DFT results

1. In4Ga2As3Sb3 [Amm2, orthorhombic], applied [100]–[010] shear of +4.5%: PBE DOS within ~0.4 eV of E_F 0.332 states/eV per atom, strain energy per atom 4.794 meV/atom, τ_shear 1.286 GPa
2. MoAl2 [I41/amd, tetragonal]: PBE (remark: doubtful: the average over energy may be far from the value at the Fermi level itself, and can even change the other way) DOS within ~0.4 eV of E_F 0.787 states/eV per atom